{"formula": "hexagonal MnFeAl", "sg": "P6_3/mmc", "xc": "DFT (r2SCAN)", "volume [Å³/atom]": 13.3}
{"formula": "BeCdSi2Sb4", "sg": "I-4", "xc": "DFT (r2SCAN)", "volume [Å³/atom]": 27.4}
{"formula": "hexagonal WRu3", "sg": "P6_3/mmc", "xc": "DFT (r2SCAN)", "volume [Å³/atom]": 14.0}
{"formula": "double perovskite Ba2InSbO6", "xc": "hybrid DFT (HSE06)", "volume [Å³/atom]": 14.2}
{"formula": "AgHgTeCl", "sg": "Pbam", "xc": "r2SCAN+rVV10", "volume [Å³/atom]": 27.9}
{"formula": "tetragonal CuIn3Sb2Te2", "sg": "P-4m2", "xc": "DFT (r2SCAN)", "volume [Å³/atom]": 32.8}
{"formula": "monoclinic hafnium molybdate", "sg": "C2/c", "xc": "r2SCAN+rVV10", "volume [Å³/atom]": 12.7}
{"formula": "monoclinic RuP (ruthenium monophosphide)", "sg": "P2_1/c", "xc": "DFT (r2SCAN)", "volume [Å³/atom]": 13.4}